Calculated properties

Formula  Case  Functional  Remark  Result
amorphous Ta2O5 surface bearing 4.7 OH groups per nm²  reaction C3H9Si* + H2 → C3H10Si + H* at a full inhibitor layer of (dimethylamino)trimethylsilane (bound by SiMe3(NMe2) + H* → SiC3H9* + C2H7N; 3.9 per nm²), 1.27 nm² surface unit cell, gas-phase pressure of 10 Pa  transition-state theory on optB88-vdW//r2SCAN+rVV10  r2SCAN+rVV10 missed its lab check on layers' densities and losses; one patch of a glass that a learned potential made; the loss may only thin the layer; the slab has a lower form; with estimated vibrations  log10 of the site-normalized net reaction rate in s⁻¹ at 150 °C, with competing channels neglected -25.9; log10 of the site-normalized net reaction rate in s⁻¹ at 250 °C, with competing channels neglected -20.5; log10 of the site-normalized net reaction rate in s⁻¹ at 350 °C, with competing channels neglected -16.8; log10 of the site-normalized net reaction rate in s⁻¹ at 450 °C, with competing channels neglected -14.1
an adlayer of atomic I on Ru/Si-terminated CsCl-type RuSi(110)  0.97 nm² cell  optB88-vdW//rev-vdW-DF2  not checked against measurements  ΔEf per adsorbate at 7.2 nm^-2 vs. I2(g), mean -1.18 eV; ΔEf per adsorbate at 8.2 nm^-2 vs. I2(g), mean -0.97 eV
the reaction Al(Me-amd)Cl* → AlCl* + Me-amd* on Al/Co-terminated CoAl(110)  Me-amd: N,N'-dimethylacetamidinate  harmonic transition-state theory on r2SCAN+rVV10//rev-vdW-DF2  the same calculation in rev-vdW-DF2 missed its lab check on barriers; the slab's lower magnetic state isn't used  base-10 logarithm of the forward reaction rate constant in s⁻¹ at 200 °C 8.5; base-10 logarithm of the forward reaction rate constant in s⁻¹ at 300 °C 8.8; base-10 logarithm of the forward reaction rate constant in s⁻¹ at 400 °C 9.0; base-10 logarithm of the per-site reverse rate constant in s⁻¹ at 300 °C and unit coverages 9.1
C atom at the Mo/Ta coincidence interface with Mo(110) ∥ bcc Ta(110)  1 solute per 0.63 nm², 9:8 surface unit cell match, twist angle 19.5°, Ta strain 1.1% and 1.1%  DFT (r2SCAN)  this method missed its lab check; an idealized interface, with no sites tried inside the Ta; an atom of the conductor has entered the other material  Rice-Wang ΔW_sep per solute, solute retained on the cleaved Ta surface (< 0 embrittling) -1.49 eV; ΔW_sep per unit area, solute staying with the Ta slab on separation -0.38 J/m²
Ge-for-Sn substitution in a freestanding 1T-phase SnSe2 monolayer  -  rev-vdW-DF2  a lower bound, as the guest's own compounds aren't counted; not checked against measurements  E_form of the neutral defect, Sn-rich, Ge reference: diamond-structure bulk 0.77 eV; E_form of the neutral defect, Se-rich, Ge reference: diamond-structure bulk -0.04 eV
bare TiN(100)  reaction [C4H7O]* + Ru(tmm)(CO)3 → [C4H7O]Ru(tmm)(CO)2* + CO (Ru(tmm)(CO)3 = tricarbonyl(trimethylenemethane)ruthenium) at a full inhibitor layer of butanal (bound by butanal → C4H7O* + ½ H2; 5.6 per nm²), less one molecule per cell,, 1.78 nm² cell, gas at 10 Pa  transition-state theory on optB88-vdW//r2SCAN+rVV10  not checked against measurements; from a constrained structure, not a true saddle; with estimated vibrations  log10 of the site-normalized net reaction rate in s⁻¹ at 150 °C, with competing channels neglected -21.6; log10 of the site-normalized net reaction rate in s⁻¹ at 250 °C, with competing channels neglected -18.0; log10 of the site-normalized net reaction rate in s⁻¹ at 350 °C, with competing channels neglected -15.4
Cl–Mo pair (neutral atoms, isolated)  lowest state found, E(AB) − E(A) − E(B)  scalar-relativistic CCSD(T)  not checked against measurements  energy relative to the separated atoms at R = 0.3 Å 5113.6 eV; energy relative to the separated atoms at R = 0.35 Å 3568.8 eV; energy relative to the separated atoms at R = 0.4 Å 2515.0 eV; energy relative to the separated atoms at R = 0.45 Å 1788.9 eV; energy relative to the separated atoms at R = 0.5 Å 1310.4 eV; energy relative to the separated atoms at R = 0.6 Å 758.8 eV
Pd_i (intralayer) in free-standing monolayer 2H-WSe2  -  hybrid DFT (HSE06)  the same atoms are lower as another defect; such values missed their lab check  (+/2+) charge transition level above the VBM -0.22 eV; (+/2+) charge transition level below the CBM 2.29 eV; (+2/+1) charge transition level relative to the vacuum level -5.69 eV; (0/+) charge transition level above the VBM 0.58 eV; (0/+) charge transition level below the CBM 1.49 eV; (+1/0) charge transition level relative to the vacuum level -4.89 eV